[r2SCAN + T-matrix and Boltzmann transport] aluminum arsenide (AlAs), substitutional H on the As site, H relaxes away from the ideal site, net defect charge +2, phonon scattering by carriers not included (remark: this method missed its lab check on dopants that give free carriers; the defect's scattering is probably a little low): lattice heat conductivity for 1 × 10¹⁷ defects per cubic centimetre at room temperature = 99.9 W/(m·K), phonon thermal conductivity at room temperature and a defect density of 1 × 10¹⁸ cm⁻³ = 94.5 W/(m·K), κ_lat(300 K) at a defect concentration of 1×10¹⁹ cm⁻³ = 66.2 W/(m·K), phononic thermal conductivity at room temperature with 1 × 10²⁰ defects per cubic centimeter = 25.9 W/(m·K), lattice thermal conductivity κ_L (300 K, 1e21 defects/cm³) = 8.40 W/(m·K)
[r2SCAN + T-matrix and Boltzmann transport] cubic boron arsenide, interstitial Ta atom, charge state +1, free-carrier scattering neglected (remark: this method missed its lab check on dopants that give free carriers): lattice heat conductivity for 1 × 10¹⁷ defects per cubic centimetre at room temperature = 1370 W/(m·K), phonon thermal conductivity at room temperature and a defect density of 1 × 10¹⁸ cm⁻³ = 941 W/(m·K), κ_lat(300 K) at a defect concentration of 1×10¹⁹ cm⁻³ = 279 W/(m·K), phononic thermal conductivity at room temperature with 1 × 10²⁰ defects per cubic centimeter = 65.5 W/(m·K)
[PBEsol (partly with r2SCAN force constants) + T-matrix and Boltzmann transport] 4H-silicon carbide, substitutional Ta on the C site, 4H, C(k) site, q = +1, off-center Ta, no phonon-carrier scattering, n_def = 1×10²⁰ cm⁻³ (remark: the same calculation in r2SCAN missed its lab check on dopants that give free carriers; the defect's scattering is probably a little low; from a small supercell, whose images affect the defect strongly): lattice thermal conductivity perpendicular to the c axis at room temperature = 97.3 W/(m·K), lattice thermal conductivity along the c axis at room temperature = 90.9 W/(m·K)
[HSE06 (partly with r2SCAN force constants) + T-matrix and Boltzmann transport] aluminum nitride (AlN), interstitial O atom, defect charge -2, concentration 1e20 cm⁻³, carrier-phonon scattering not included (remark: the same calculation in r2SCAN missed its lab check on dopants that give free carriers; the defect's scattering is probably a little low): lattice thermal conductivity perpendicular to the c axis at room temperature = 118 W/(m·K), lattice thermal conductivity along the c axis at room temperature = 119 W/(m·K)
[r2SCAN + T-matrix and Boltzmann transport] alpha-aluminium oxide, substitutional H on the O site, defect charge +1, concentration 1e20 cm⁻³, carrier-phonon scattering not included (remark: this method missed its lab check on dopants that give free carriers; the defect's scattering is probably a little low): lattice thermal conductivity perpendicular to the c axis at room temperature = 35.4 W/(m·K), lattice thermal conductivity along the c axis at room temperature = 37.0 W/(m·K)
[r2SCAN + T-matrix and Boltzmann transport] zinc blende boron nitride, substitutional Zn on the B site, defect density 1e20 cm-3, +1 charge state, 2 unpaired spins, electron-phonon scattering not included (remark: this method missed its lab check on dopants that give free carriers; leaves out scattering by the defect's spin or reorientation; rough, as its spin state depends on the k-points; sensitive to a small gap between the defect's levels): lattice thermal conductivity at room temperature with defect scattering from the mass difference only = 364 W/(m·K)
[r2SCAN + T-matrix and Boltzmann transport] ZnInGaO4 in R3m, vacancy on Zn's site, ordered model, charge -2, no free-carrier scattering, 1e20 defects/cm³, averaged over directions (remark: this method missed its lab check on dopants that give free carriers; the defect's scattering is probably a little low; the real, disordered material conducts heat much less well; a lower structure may have been missed; this charge state may not be the stable one): phonon thermal conductivity k_ph at room temperature for a Casimir length of 20 nm = 4.68 W/(m·K), phonon thermal conductivity k_ph at room temperature for a Casimir length of 100 nm = 7.57 W/(m·K), phonon thermal conductivity k_ph at room temperature for a Casimir length of 1000 nm = 12.5 W/(m·K)
[HSE06 (partly with r2SCAN force constants) + T-matrix and Boltzmann transport] alpha-gallia in R-3c, substitutional F on the O site, defect charge +1, concentration 1e20 cm⁻³, carrier-phonon scattering not included (remark: the same calculation in r2SCAN missed its lab check on dopants that give free carriers; the defect's scattering is probably a little low): lattice thermal conductivity perpendicular to the c axis at room temperature = 13.8 W/(m·K), lattice thermal conductivity along the c axis at room temperature = 15.2 W/(m·K)
[PBEsol (partly with r2SCAN force constants) + T-matrix and Boltzmann transport] C in Fd-3m, Pd on C's site, charge +1, 1 unpaired electron, no free-carrier scattering, 1e20 defects/cm³ (remark: the same calculation in r2SCAN missed its lab check on dopants that give free carriers; leaves out scattering by the defect's spin or reorientation; rough, as its spin state depends on the k-points): phonon thermal conductivity k_ph at room temperature for a Casimir length of 20 nm = 61.9 W/(m·K), phonon thermal conductivity k_ph at room temperature for a Casimir length of 100 nm = 157 W/(m·K), phonon thermal conductivity k_ph at room temperature for a Casimir length of 1000 nm = 263 W/(m·K)
[HSE06 (partly with r2SCAN force constants) + T-matrix and Boltzmann transport] indium(III) arsenide (InAs), substitutional Ta on the In site, defect charge +2, concentration 1e20 cm⁻³, carrier-phonon scattering not included (remark: the same calculation in r2SCAN missed its lab check on dopants that give free carriers; the defect's scattering is probably a little low; the change in the bonds probably reaches beyond the atoms calculated; from a small supercell, whose images affect the defect strongly): lattice thermal conductivity at room temperature with defect scattering from force-constant changes only = 14.9 W/(m·K)
[r2SCAN + T-matrix and Boltzmann transport] β-silicon nitride in P6_3/m, substitutional C on the N site, isotropic average, 1 × 10²⁰ cm⁻³ defects of charge -1 at the N(2c) site on the C_3 axis, excluding scattering by free carriers (remark: this method missed its lab check on dopants that give free carriers; the change in the bonds probably reaches beyond the atoms calculated; this method makes the pure crystal's conductivity far too high): lattice thermal conductivity at room temperature with defect scattering from the mass difference only = 203 W/(m·K)
[HSE06 (partly with r2SCAN force constants) + T-matrix and Boltzmann transport] c-boron phosphide, substitutional O on the P site, charge state +1, free-carrier scattering neglected (remark: the same calculation in r2SCAN missed its lab check on dopants that give free carriers): lattice heat conductivity for 1 × 10¹⁷ defects per cubic centimetre at room temperature = 534 W/(m·K), phonon thermal conductivity at room temperature and a defect density of 1 × 10¹⁸ cm⁻³ = 523 W/(m·K), κ_lat(300 K) at a defect concentration of 1×10¹⁹ cm⁻³ = 443 W/(m·K), phononic thermal conductivity at room temperature with 1 × 10²⁰ defects per cubic centimeter = 228 W/(m·K), lattice thermal conductivity κ_L (300 K, 1e21 defects/cm³) = 78.5 W/(m·K)
[r2SCAN + T-matrix and Boltzmann transport] zinc-blende GaAs in F-43m, Hf on Ga's site, charge +1, no free-carrier scattering (remark: this method missed its lab check on dopants that give free carriers; the defect's scattering is probably a little low): lattice heat conductivity for 1 × 10¹⁷ defects per cubic centimetre at room temperature = 42.5 W/(m·K), phonon thermal conductivity at room temperature and a defect density of 1 × 10¹⁸ cm⁻³ = 41.7 W/(m·K), κ_lat(300 K) at a defect concentration of 1×10¹⁹ cm⁻³ = 36.4 W/(m·K), phononic thermal conductivity at room temperature with 1 × 10²⁰ defects per cubic centimeter = 22.1 W/(m·K), lattice thermal conductivity κ_L (300 K, 1e21 defects/cm³) = 8.66 W/(m·K)
[PBEsol (partly with r2SCAN force constants) + T-matrix and Boltzmann transport] zinc-blende GeSi in F-43m, Nb on Ge's site, ordered model, charge +1, Nb relaxed off the site, no free-carrier scattering (remark: the same calculation in r2SCAN missed its lab check on dopants that give free carriers; from a small supercell, whose images affect the defect strongly; the real, disordered material conducts heat much less well): lattice heat conductivity for 1 × 10¹⁷ defects per cubic centimetre at room temperature = 108 W/(m·K), phonon thermal conductivity at room temperature and a defect density of 1 × 10¹⁸ cm⁻³ = 106 W/(m·K), κ_lat(300 K) at a defect concentration of 1×10¹⁹ cm⁻³ = 85.6 W/(m·K), phononic thermal conductivity at room temperature with 1 × 10²⁰ defects per cubic centimeter = 41.9 W/(m·K), lattice thermal conductivity κ_L (300 K, 1e21 defects/cm³) = 15.0 W/(m·K)
[HSE06 (partly with r2SCAN force constants) + T-matrix and Boltzmann transport] diamond-cubic Ge in Fd-3m, Mg on Ge's site, charge -2, no free-carrier scattering, 1e20 defects/cm³ (remark: the same calculation in r2SCAN missed its lab check on dopants that give free carriers): phonon thermal conductivity k_ph at room temperature for a Casimir length of 20 nm = 6.88 W/(m·K), phonon thermal conductivity k_ph at room temperature for a Casimir length of 100 nm = 13.0 W/(m·K), phonon thermal conductivity k_ph at room temperature for a Casimir length of 1000 nm = 21.3 W/(m·K)
[HSE06 (partly with r2SCAN force constants) + T-matrix and Boltzmann transport] magnesia (MgO), substitutional Ti on the Mg site, defect charge +2, concentration 1e20 cm⁻³, carrier-phonon scattering not included (remark: the same calculation in r2SCAN missed its lab check on dopants that give free carriers; the defect's scattering is probably a little low): lattice thermal conductivity at room temperature with defect scattering from force-constant changes only = 46.3 W/(m·K)
[PBEsol (partly with r2SCAN force constants) + T-matrix and Boltzmann transport] gallium(III) nitride (GaN), substitutional W on the Ga site, defect charge +3, conc. 1E20 cm-3, w/o free-carrier scattering, directional avg. (remark: the same calculation in r2SCAN missed its lab check on dopants that give free carriers; the defect's scattering is probably a little low; from a small supercell, whose images affect the defect strongly): phonon thermal conductivity k_ph at room temperature for a Casimir length of 20 nm = 13.3 W/(m·K), phonon thermal conductivity k_ph at room temperature for a Casimir length of 100 nm = 24.7 W/(m·K), phonon thermal conductivity k_ph at room temperature for a Casimir length of 1000 nm = 43.7 W/(m·K)
[PBEsol (partly with r2SCAN force constants) + T-matrix and Boltzmann transport] indium(III) phosphide (InP), substitutional Ta on the In site, defect charge +2, concentration 1e20 cm⁻³, carrier-phonon scattering not included (remark: the same calculation in r2SCAN missed its lab check on dopants that give free carriers; from a small supercell, whose images affect the defect strongly): lattice thermal conductivity at room temperature with defect scattering from the mass difference only = 29.1 W/(m·K)
[PBEsol (partly with r2SCAN force constants) + T-matrix and Boltzmann transport] silicon (Si), substitutional I dopant, defect charge +1, concentration 1e20 cm⁻³, carrier-phonon scattering not included (remark: the same calculation in r2SCAN missed its lab check on dopants that give free carriers; rough, as its electronic state depends on the k-points): phonon thermal conductivity k_ph at room temperature for a Casimir length of 20 nm = 10.9 W/(m·K), phonon thermal conductivity k_ph at room temperature for a Casimir length of 100 nm = 18.3 W/(m·K), phonon thermal conductivity k_ph at room temperature for a Casimir length of 1000 nm = 25.2 W/(m·K)
[r2SCAN + T-matrix and Boltzmann transport] zinc(II) oxide (ZnO), interstitial Li atom, q = +1, without phonon-carrier scattering, orientational average (remark: this method missed its lab check on dopants that give free carriers; the defect's scattering is probably a little low): lattice heat conductivity for 1 × 10¹⁷ defects per cubic centimetre at room temperature = 48.1 W/(m·K), phonon thermal conductivity at room temperature and a defect density of 1 × 10¹⁸ cm⁻³ = 47.9 W/(m·K), κ_lat(300 K) at a defect concentration of 1×10¹⁹ cm⁻³ = 46.4 W/(m·K), phononic thermal conductivity at room temperature with 1 × 10²⁰ defects per cubic centimeter = 36.7 W/(m·K), lattice thermal conductivity κ_L (300 K, 1e21 defects/cm³) = 18.1 W/(m·K)
[HSE06 (partly with r2SCAN force constants) + Boltzmann transport (3- and 4-phonon and isotope scattering)] monoclinic HfO2 in P21/c, averaged over directions (remark: not checked against measurements; the host's anharmonic force constants fit less well than usual): phonon thermal conductivity k_ph at room temperature for a Casimir length of 20 nm = 5.41 W/(m·K), phonon thermal conductivity k_ph at room temperature for a Casimir length of 100 nm = 8.46 W/(m·K), phonon thermal conductivity k_ph at room temperature for a Casimir length of 1000 nm = 11.7 W/(m·K)